First-principles data

| Formula | Symmetry | System | Functional | Remark | Result |
|---|---|---|---|---|---|
| hexagonal vanadium disilicide | P6_222, hexagonal | - | r²SCAN | not checked against measurements | bulk ballistic conductance per unit area along [11-20] at 300 K 0.408 ×10¹⁵ S/m² |
| the aqueous cleavage of the Si-Si bond of SiF2-Si on an edge of a ten-atom cage cut from silicon and capped with H, as on a (100) face (a cluster model of silicon) by HF | - | 3 further explicit waters, etchant at 1 mol/L, associative path | ωB97M-V/C-PCM//B3LYP-D4 | this method missed its lab check; B3LYP-D4 and ωB97M-V disagree, so the saddle may be misplaced | ΔG‡ at 25 °C (maximum rise in G from the reactants or any prior minimum) 73.7 kJ mol⁻¹; log10 of the Eyring rate constant per bond (s⁻¹) at 25 °C and 1 M etchant -0.1 |
| amorphous oxide with a metal composition of In:Ga:Zn = 1:3:2 | - | Ga atom (neighbours O at 1.84, 1.90, 1.99, 2.05 and 2.32 Å; H at 1.95 Å; nearest metal Zn at 2.74 Å; 1.95 Å from the defect) at interstitial H (charge 0; as H on metal; nearest metals Zn at 1.8 Å, Ga at 1.9 Å, Ga at 2.8 Å, Ga at 2.8 Å and Zn at 3.1 Å) | LAK on r²SCAN geometries | a learned potential made the glass; the isotropic part lacks core polarization; this form is never the stable one in HSE06 | isotropic component of the ⁶⁹Ga hyperfine coupling tensor -206 MHz; ⁶⁹Ga principal hyperfine coupling (smallest in magnitude) -186 MHz; principal ⁶⁹Ga HFCC (middle in magnitude) -212 MHz; ⁶⁹Ga HFC tensor principal value of greatest magnitude -218 MHz |
| monoclinic IGZO | P2/m, monoclinic | Zn_Ga center, Ga and Zn ordered in rows, charge 0, spin 1/2, about Cs symmetry, nucleus: Ga with 5 O at 1.88 to 2.00 Å, 1.94 Å from the atom with the most spin | DD-PBE0 on HSE06 geometries | the isotropic part lacks core polarization | Fermi contact term for ⁶⁹Ga -68.1 MHz; dipolar hyperfine coupling T(⁶⁹Ga) (A∥ = A_iso + 2T) 1.12 MHz |
| SiH2/Mo(110), clean surface | - | adsorbed as the whole molecule, 0.89 per square nanometre | rev-vdW-DF2 | at best metastable, as a reacted form is lower in r2SCAN+rVV10 | shortest bond from adsorbate Si to surface Mo 2.47 Å |
| bare Ru(0001) slab | - | reaction RuO4 → RuO3* + O* at a full inhibitor layer of hexafluoroacetylacetone (enol) (bound by Hhfac → C5HO2F6* + ½ H2; 2.5 per nm²), less one molecule per cell,, slab cell with a surface area of 1.57 nm² | r²SCAN+rVV10 | not checked against measurements; from a constrained structure, not a true saddle; the inhibitors move aside, over an unknown barrier | transition-state level, with the zero of energy at the separated reactants -4.28 eV; Ea from the adsorbed state 0.38 eV; shift of the transition-state energy by the inhibitor, inhibited less uninhibited surface, each at its best site 0.98 eV |
| monoclinic hafnium oxide | - | Nb_Hf center, charge -1, spin 1, about C1 symmetry, nucleus: O with 3 Hf at 2.13 to 2.21 Å and 1 Nb at 2.22 Å, 2.22 Å from the atom with the most spin | HSE | - | ¹⁷O principal hyperfine coupling constant (smallest in magnitude) 1.64 MHz; ¹⁷O A-tensor eigenvalue of intermediate magnitude -1.78 MHz; ¹⁷O HFC principal value Aii (greatest in magnitude) 4.63 MHz; core-polarization contribution to the ¹⁷O isotropic hyperfine coupling constant 1.15 MHz |
| hydrogen interstitial near the heterointerface of an amorphous HfO2 film on amorphous In3GaZn2O8 | - | 3.0 Å inside a-In3GaZn2O8 from interface 1, coordinated by 1 O (q = +1) or by 1 Hf and 1 Zn (q = -1) | HSE | one site in one model; one charge is only metastable; this method missed its lab check; includes rebonding | mass-weighted displacement ΔQ between charge states +1 and 0 5.5 amu^½ Å |
| monoclinic zirconia | - | H_i–Al_Zr, charge 0, C1 symmetry, local vibrational mode: the highest of 2, mainly a stretch of O-H | HSE06 at r²SCAN's lattice | - | harmonic wavenumber for a supercell of 72 lattice sites with single-k-point sampling 3734 cm^-1 |
| alpha-quartz silica | - | C_O–As_Si, charge 0, spin 1/2, about C1 symmetry, nucleus: O with 1 Si at 1.61 Å and 1 As at 1.80 Å, 2.74 Å from the atom with the most spin | HSE | - | Fermi contact hyperfine coupling a_iso of ¹⁷O -14.8 MHz; anisotropic ¹⁷O hyperfine coupling constant b (A∥ = a + 2b) -5.26 MHz; ¹⁷O quadrupole coupling constant -6.13 MHz; EFG asymmetry (Vxx − Vyy)/Vzz 0.49; net unpaired spin inside the atomic Voronoi polyhedron 0.029 electrons; integrated s spin density inside the atomic PAW sphere 0.002 electrons |
| Ta((CH3)3CN)(N(CH3)2)3(NH3) adsorbed on N-terminated ε-TaN(10-11) | - | - | rev-vdW-DF2 | this method missed its lab check | formation energy referenced to solid Ta and gas-phase CH4, NH3 and H2 3.67 eV |
| AlN glass | - | reaction Al-N + HBr → Al-Br + H-N of one molecule with one Al-N bond, at one 2.06 Å bond picked as typical, with the attacked Al bonded to 4 N, and the leaving N to 5 Al at angles of 90°, 96°, 110° and 154° to the bond | r²SCAN on r²SCAN+rVV10 geometries | the same calculation in r2SCAN+rVV10 missed its lab check on reaction energies; a learned potential made the glass; other bonds change too; the search is unsure in glasses with a metal; the molecule falls apart with no barrier; the attacked bond doesn't fully break; includes a lasting rearrangement of the glass | energy of the product minus that of the free molecule plus the empty glass 3.88 eV |
| beta-silicon nitride | - | O_N–Mg_Si, charge 0, spin 1/2, on the N site with 3 Si at a mean 1.74 Å, about C1 symmetry, nucleus: N with 2 Si at 1.74 Å and 1 Mg at 2.00 Å, with the most spin | DD-PBE0 on HSE06 geometries | - | a_iso(¹⁴N) 23.1 MHz; nitrogen-14 anisotropic hyperfine parameter (A∥ − a)/2 36.0 MHz; quadrupolar coupling constant CQ for nitrogen-14 4.89 MHz; net unpaired spin inside the atomic Voronoi polyhedron 0.740 electrons |
| clean Si(001)-2×1 with one P atom just underneath the site | - | reaction BH3(g) → BH2* + H* (dissociative adsorption) at the two atoms of one dimer (bare Si and bare Si), lateral cell area of 2.36 nm² | HSE06-D3(BJ)//r²SCAN+rVV10 | r2SCAN+rVV10 missed its lab check on barriers; a higher saddle may lie on the way; its electronic state is in doubt; the saddle covers only a later part of the step | reaction barrier referenced to the starting point of the path 0.05 eV; ΔE‡ measured from the infinitely separated reactants -2.12 eV; reverse reaction barrier 0.05 eV |
| gas-phase protolysis Ni(tmeda)Cl2 + CH3OH → Ni(tmeda)(CH3O)Cl + HCl | - | tmeda: tetramethylethylenediamine | collision-limit rate theory on PBE0-D3(BJ)//ωB97X-D3(BJ) | the same calculation in ωB97M-V missed its lab check on rates; no saddle was found, and the real rate may be far lower | log10 of the upper-bound bimolecular rate constant in cm³/(molecule·s) at 100 °C (high-pressure limit) -24.8; log10 of the upper-bound bimolecular rate constant in cm³/(molecule·s) at 200 °C (high-pressure limit) -21.7; log10 of the upper-bound bimolecular rate constant in cm³/(molecule·s) at 300 °C (high-pressure limit) -19.6; log10 of the upper-bound bimolecular rate constant in cm³/(molecule·s) at 400 °C (high-pressure limit) -18.2 |
| isolated Ru adatom on Cu(111) covered with 0.25 ML of I | - | - | r²SCAN+rVV10 | the adatom is metastable, as it's lower once it enters or rearranges the surface; functionals disagree on its spin; the added element's arrangement is assumed | closest Cu separation at the energetically most favourable adsorption site 2.40 Å; adatom height at the lowest-energy site, relative to the outermost atom of the clean surface -0.28 Å; Bader charge at the preferred adsorption site 0.22 e; unsigned Hirshfeld spin moment of the adatom in its ground-state adsorption site 1.85 μ_B |
| the reaction Ti(cyclo[CCHCHCHCH])(N(CH3)2)3* → Ti(N(CH3)2)3* + cyclo[CCHCHCHCH]* on Si-terminated C49-TiSi2(021) (axes a < c < b) | - | - | r²SCAN+rVV10//rev-vdW-DF2 | this method puts whole depositions too far uphill | reaction energy E_rxn, non-interacting separate adsorbates -0.35 eV |
| I2* dissociation to 2 I* on Co(0001) | - | - | harmonic transition-state theory on optB88-vdW//rev-vdW-DF2 | the same calculation in rev-vdW-DF2 missed its lab check on barriers; no saddle, as the path falls straight to the products; a reactant or product has no intact minimum | log10 of the reverse rate constant in s⁻¹ at 300 °C, per site at unit coverages -11.5 |
| Si36N22C28H54 model of a-SiCN:H at 39 at% H | - | reaction Si-H + H2 → Si-H + H2 of one molecule with one Si-H bond, attack at Si with 1 H, 1 N and 2 C nearest neighbors, breaking a typical 1.48 Å bond to H, itself attached to 1 Si | transition-state theory on r²SCAN+rVV10 | not checked against measurements; the glass is a bond-switching model; other bonds change too; no tunnelling or back reaction | log10 prefactor (s⁻¹, incl. ZPE term, 25 °C) 10.1; decadic logarithm of the rate coefficient in s⁻¹ for a molecule in the site neighbouring the bond at 400 °C -9.9; log10(r/s⁻¹) for the per-bond rate r at 400 °C and an equilibrium gas pressure of 1 bar -12.6; log10 prefactor (s⁻¹, incl. ZPE term, 400 °C) 10.0; decadic logarithm of the rate coefficient in s⁻¹ for a molecule in the site neighbouring the bond at 900 °C -1.6; log10(r/s⁻¹) for the per-bond rate r at 900 °C and an equilibrium gas pressure of 1 bar -4.4 |
| O-deficient, Ga-doped monoclinic ZrO2 (P21/c), 6.25% of cation sites holding Ga and 1.56% of O sites empty for charge neutrality | - | unstressed, disorder represented by a single Zr30Ga2O63 quasirandom cell | HSE | - | mean static relative permittivity at constant strain 18.9; lowest principal static dielectric constant at constant strain 16.2; ε2^S (static, ε1^S ≤ ε2^S ≤ ε3^S, principal values) 19.5; ε_max^S (static, largest principal value) 21.1 |
| *AlHCl2 → *AlHCl + *Cl on the Al/Co-terminated CoAl(110) facet | - | - | rev-vdW-DF2 | this method missed its lab check | activation energy (Ea) relative to the adsorbed reactant state 0.13 eV; Ea,app (from the gas-phase reactant) -2.62 eV |
| cubic nickel | Fm-3m, cubic | sheared along [11-2] on (111), cell otherwise free to relax | GGA-PBEsol | - | bond length d of the most stretched Ni–Ni pair at a shear strain of 0% 2.450 Å; bond length d of the most stretched Ni–Ni pair at a shear strain of 1.4% 2.465 Å; bond length d of the most stretched Ni–Ni pair at a shear strain of 3.5% 2.488 Å; bond length d of the most stretched Ni–Ni pair at a shear strain of 7% 2.528 Å; bond length d of the most stretched Ni–Ni pair at a shear strain of 10.5% 2.572 Å; bond length d of the most stretched Ni–Ni pair at a shear strain of 12.2% 2.594 Å |
| the aqueous cleavage of the Si-O bond of Si(CH2SiH3)(OH)2-OSiH3 (a cluster model of a low-k film or a silane's monolayer) by acid hydrolysis with H3O⁺ | - | 3 further explicit waters, etchant at 1 mol/L, associative path | r²SCAN-D4/SMD//B3LYP-D4 | this method missed its lab check; probably too high, as the hydronium must stay beside the bond | ΔG(separated reactants → reactant complex) at 25 °C 26.8 kJ mol⁻¹; Gibbs free energy of the first transition state (Si-O bond formation and H transfer) relative to the separated reactants at 25 °C 96.4 kJ mol⁻¹; Gibbs free energy change for forming the intermediate adduct from the separated reactants at 25 °C 82.8 kJ mol⁻¹; relative Gibbs energy of TS2 (Si-O cleavage and H transfer, 25 °C, separated reactants = 0) 86.0 kJ mol⁻¹; relative Gibbs energy of the post-reaction complex (25 °C, separated reactants as zero) 44.8 kJ mol⁻¹ |
| Os on Pt's site in free-standing monolayer 1T-PtSe2 | - | - | HSE | a hybrid suits the metal reservoir poorly; a lower bound, as the guest's own compounds aren't counted; not checked against measurements | Pt-rich formation energy for charge state q = 0, with osmium supplied from its hcp metal 1.88 eV; Se-rich formation energy for charge state q = 0, with osmium supplied from its hcp metal 0.32 eV |